When Mg3PN3 in P63/mmc (at 4.5 GPa) is calculated with PBEsol, the theoretical energy gap is 0.00 eV.

When SnGaPt2Mg4 in P-6m2 (+1% [1-100] uniaxial strain, lateral dimensions fixed) is calculated with r2SCAN, the theoretical energy gap is 0.00 eV.

When ZnMn3Ge2 in P6/mmm is calculated with HSE06, the theoretical energy gap is 0.00 eV.

We ran HSE06 on Al2In3N2P3 in R3m (biaxial ε∥ = -3%, (0001) plane) and found that its theoretical energy gap is 0.00 eV.

When BiCuS2 in I-42d (lattice parameters set to CuInS2 values) is calculated with HSE06, the theoretical energy gap is 0.46 eV. In experiments on unstrained BiCuS2 (Pnma), the band gap is 1.65 eV.

When SnHfFeLiO6 in R3 is calculated with HSE06 (remark: not the ground state), the theoretical energy gap is 3.62 eV.

We ran HSE06 on NaLaSrSTe2 in Cmcm (lattice parameters set to SrLaAgSTe2 values) and found that its theoretical energy gap is 1.60 eV.

When In2HgO4 in Fd-3m is calculated with HSE06, the theoretical energy gap is 1.66 eV.

When In8N4P2SbAs in Cm is calculated with PBEsol, the theoretical energy gap is 0.00 eV.

We ran CAM-B3LYP on 2H-CuScO2 in P63/mmc (applied [11-20]–[1-100] shear of +4.5%) and found that its theoretical energy gap is 6.77 eV. Experiment gives unstrained CuScO2 (phase not stated) a band gap of 3.5 eV.

When Mn4V3Si in R-3m is calculated with MVS (remark: doubtful), the theoretical energy gap is 0.00 eV.

When SbGaF6 in R-3 is calculated with GW (G0W0 from r2SCAN), the theoretical energy gap is 6.48 eV.

When Pt2ZnPb2 in P-3m1 (on the lattice of Pt2ZnGa2) is calculated with HSE06, the theoretical energy gap is 0.00 eV.

When Cd2PtPd2O8 in C2/m (lattice parameters set to Pd2PtZn2O8 values) is calculated with HSE12, the theoretical energy gap is 3.25 eV.

When WMgBa2O6 in P4/mmm (P4/mmm configuration, 67% heteroatomic pairs) is calculated with PBEsol, the theoretical energy gap is 1.37 eV.

We ran mBEEF on CdPb2Br6 in P-31m and found that its theoretical energy gap is 3.42 eV.

We ran HSE06+D3(BJ) on SbSeBr in P3m1 (P3m1 configuration, 12% heteroatomic pairs) and found that its theoretical energy gap is 0.00 eV. In the lab, SbSeBr (Pnma) shows a band gap of 1.92 eV (single crystal, photoconductivity spectrum).

We ran HSE06 on ordered PbSnMg0.5Cd0.5S3 in C2 (lattice parameters set to Pb2Sn2MgCdSe6 values) (remark: doubtful: a control may not isolate what it is meant to, or may not be quite as described) and found that its theoretical energy gap is 1.39 eV.

We ran PBEsol on AuBe5-type Cu5Lu (lattice parameters set to UCu5 values) and found that its theoretical energy gap is 0.00 eV.

We ran HSE06 on Cu3AsSeS3 in Ama2 (remark: doubtful) and found that its theoretical energy gap is 0.41 eV.

We ran BEEF-vdW on CS2 in Cmce (at 4 GPa) and found that its theoretical energy gap is 2.50 eV.

We ran GFN1-xTB (tight binding) on Ge in P43212 (+3% biaxial strain in the (100) plane, other dimensions held) and found that its theoretical energy gap is 0.32 eV.

We ran HSE03 on ZnPt2Ge2 in P-3m1 and found that its theoretical energy gap is 0.00 eV.

When TaCo2Cu in Fm-3m is calculated with PBEsol, the theoretical energy gap is 0.00 eV.